r²SCAN run on baddeleyite-type NOTa, (010)-plane biaxial strain: +1.6%, cell clamped out of plane finished: calculated band gap Eg = 2.37 eV; vs experiment: unstrained NOTa (P21/c): band gap = 2.4 eV (powder, metal-loaded photocatalyst)
EV93 run on Ca3O4Sr in Pm-3m finished: one-third of the trace of the high-frequency dielectric tensor = 3.662, static refractive index n(0) averaged over directions = 1.914, birefringence n∥ − n⊥ relative to the optic axis = 0.000
HSE06+D3(BJ) run on Sb2Se2Te in R3m, under uniaxial strain of -3% in the [0001] direction, other dimensions fixed finished: calculated Eg (direct) = 0.317 eV, total energy per atom referenced to zero strain = 5.119 meV/atom, uniaxial stress (tension positive) = -2.161 GPa
GGA-PBEsol run on CdMg2SeTe2 in C222, at the lattice parameters of CdMg2STe2 (remark: without LO-TO splitting) finished: highest phonon wavenumber at q = 0 (without LO–TO splitting) = 307 cm-1
HSE06 run on AlInPSb in R3m, biaxially strained by -3.6% in the (0001) plane finished: density of states within about 0.2 eV of the Fermi energy = 0.054 states/eV per atom
MS1 run on Ga2InZr in I-4m2, at the lattice parameters of ZrInAl2 finished: density of states within about 0.2 eV of the Fermi energy = 0.298 states/eV per atom, ⟨vF⟩ = 7.252 10⁵ m/s
r²SCAN run on Rh3Ti2Y in P4/mmm finished: mean atomic volume = 16.5 Å^3/atom
LDA run on La2O6PbSn in R3 finished: C13 = 77.32 GPa, C33 = 76.63 GPa, C44 = 42.78 GPa, ν (Hill average) = 0.333, speed of sound (longitudinal, polycrystalline) = 4.427 km/s, transverse acoustic velocity vT in polycrystalline form = 2.216 km/s
GGA-PBEsol run on C2Si5Sn in Amm2 finished: density of states within about 0.2 eV of the Fermi energy = 0.229 states/eV per atom
r²SCAN run on AlGa3NPSb2 in Pm finished: mean atomic volume = 20.9 Å^3/atom
PET-MAD-S 1.6 (machine-learned potential) run on AsO2SbSc2Zn2 in P4mm finished: Hill-averaged shear modulus GH = 22.56 GPa, Hill-averaged Young's modulus = 61.75 GPa, C11 = 148.6 GPa, C12 = 62.39 GPa, C13 = 41.44 GPa, C33 = 123.8 GPa
r²SCAN run on F6InNaSn in P312, (0001)-plane biaxial strain: +1%, cell clamped out of plane (remark: without LO-TO splitting) finished: highest phonon wavenumber at q = 0 (without LO–TO splitting) = 542 cm-1